First-principles data

## Rb2PdBr4 [I4/mmm]
r2SCAN+rVV10 results
mass density: 3.94 g/cc
energy relative to competing phases: 1 meV/atom
E_coh: 3.05 eV atom⁻¹

## B2SeS [No. 156]
r2SCAN results
mass density: 3.47 g/cc
energy relative to competing phases: 43 meV/atom
E_coh: 4.76 eV atom⁻¹

## Cd5Hg2Cu4S9 [No. 5]
r2SCAN results
mass density: 5.63 g/cc
energy relative to competing phases: 36 meV/atom
E_coh: 2.91 eV atom⁻¹
N(E_F): 0.01 per eV per atom

## PtYLu2 [No. 62]
BEEF-vdW results
mass density: 9.92 g/cc
N(E_F): 1.32 per eV per atom

## BaIr2B2 [I4/mmm]
r2SCAN results
mass density: 10.16 g/cc
energy relative to competing phases: -46 meV/atom
E_coh: 6.34 eV atom⁻¹
N(E_F): 0.23 per eV per atom

## BiCuLaSb [No. 129]
r2SCAN results
mass density: 8.49 g/cc
energy relative to competing phases: -4 meV/atom
E_coh: 3.93 eV atom⁻¹
N(E_F): 0.32 per eV per atom

## D022 niobium trialuminide
r2SCAN results
mass density: 4.58 g/cc
energy relative to competing phases: -79 meV/atom
E_coh: 4.78 eV atom⁻¹
N(E_F): 0.13 per eV per atom
expt.: NbAl3 (DO22, I4/mmm): density 4.5 g/cm³ (approximate)

## AlK3S3 [No. 12]
r2SCAN results
mass density: 2.00 g/cc
energy relative to competing phases: -81 meV/atom
E_coh: 3.64 eV atom⁻¹

## Sc2Ba3O5I2 [No. 139]
r2SCAN results
mass density: 5.28 g/cc
energy relative to competing phases: 16 meV/atom
E_coh: 5.69 eV atom⁻¹

## AlNaK4O4 [No. 82]
r2SCAN results
mass density: 2.59 g/cc
E_coh: 3.79 eV atom⁻¹

## Al7Ga9O24 [No. 1]
r2SCAN results
mass density: 5.15 g/cc
energy relative to competing phases: 28 meV/atom
E_coh: 5.56 eV atom⁻¹

## CuCa2N2 [No. 139]
r2SCAN results
mass density: 3.70 g/cc
energy relative to competing phases: 29 meV/atom
E_coh: 4.23 eV atom⁻¹
N(E_F): 0.52 per eV per atom

## Ta2Nd2O7Cl2 [No. 12]
r2SCAN results
mass density: 7.22 g/cc
energy relative to competing phases: -17 meV/atom

## Cu3ZnScS4 [R3m]
r2SCAN results
mass density: 4.48 g/cc
energy relative to competing phases: 53 meV/atom
E_coh: 4.13 eV atom⁻¹
N(E_F): 0.10 per eV per atom

## Ni11Bi3As10 [P21/m]
r2SCAN results
mass density: 8.66 g/cc
energy relative to competing phases: 38 meV/atom
E_coh: 3.84 eV atom⁻¹
N(E_F): 0.49 per eV per atom

## IrThSi [No. 109]
r2SCAN results
mass density: 11.94 g/cc
energy relative to competing phases: 9 meV/atom
E_coh: 6.99 eV atom⁻¹
N(E_F): 0.77 per eV per atom

## Ni2SrB2C [No. 139]
r2SCAN results
mass density: 5.72 g/cc
E_coh: 5.46 eV atom⁻¹
N(E_F): 0.32 per eV per atom

## SrRa2TeO6 [No. 225]
r2SCAN results
mass density: 7.71 g/cc
energy relative to competing phases: -84 meV/atom
E_coh: 4.92 eV atom⁻¹

## LaDySi [Pnma]
r2SCAN results
mass density: 6.55 g/cc
energy relative to competing phases: -5 meV/atom
N(E_F): 0.41 per eV per atom

## W5B2 [No. 65], treated as non-magnetic
r2SCAN results
mass density: 17.44 g/cc
N(E_F): 0.441 per eV per atom

## ThLa2C2 [No. 164]
r2SCAN+rVV10 results
mass density: 7.22 g/cc
energy relative to competing phases: -18 meV/atom
E_coh: 6.37 eV atom⁻¹
N(E_F): 0.55 per eV per atom

## ThNi [Pnma]
r2SCAN results
mass density: 11.27 g/cc
energy relative to competing phases: -8 meV/atom
E_coh: 5.68 eV atom⁻¹
N(E_F): 0.79 per eV per atom

## PaBO4 [No. 141]
r2SCAN results
mass density: 7.73 g/cc
energy relative to competing phases: 12 meV/atom
E_coh: 7.28 eV atom⁻¹

## HfSr2GeO6 [No. 87]
r2SCAN results
mass density: 7.05 g/cc
energy relative to competing phases: 7 meV/atom
E_coh: 6.17 eV atom⁻¹

## 12R-BaFeO3 [R-3m]
r2SCAN+U results
mass density: 6.12 g/cc
energy relative to competing phases: 8 meV/atom
N(E_F): 0.12 per eV per atom
expt.: BaFeO3 (perovskite type): density 6.303 g/cm³ (X-ray cell volume)

## BeZnS2 [No. 26], treated as non-magnetic
r2SCAN+rVV10 results
mass density: 3.42 g/cc
E_coh: 3.99 eV atom⁻¹

## Ba5NiPd3Cu [P63mc]
r2SCAN results
mass density: 6.19 g/cc
E_coh: 3.44 eV atom⁻¹
N(E_F): 0.44 per eV per atom

## elpasolite YNaCs2Br6
r2SCAN+rVV10 results
mass density: 4.04 g/cc
energy relative to competing phases: -11 meV/atom
E_coh: 3.70 eV atom⁻¹
expt.: YNaCs2Br6 (Fm-3m): density 3.9 g/cm³ (Ce-doped)

## YOsSi [P4/nmm]
r2SCAN results
mass density: 8.77 g/cc
E_coh: 6.34 eV atom⁻¹
N(E_F): 0.639 per eV per atom

## Mg2RuH6 [Fm-3m]
r2SCAN results
mass density: 3.59 g/cc
energy relative to competing phases: -94 meV/atom
E_coh: 3.04 eV atom⁻¹

## spinel cadmium indate
r2SCAN results
mass density: 6.93 g/cc
energy relative to competing phases: -17 meV/atom
E_coh: 4.16 eV atom⁻¹
expt.: density 6.92 g/cm³ (spinel, powder)

## Nb4TiSb4 [No. 87]
LDA results
mass density: 8.29 g/cc
N(E_F): 0.50 per eV per atom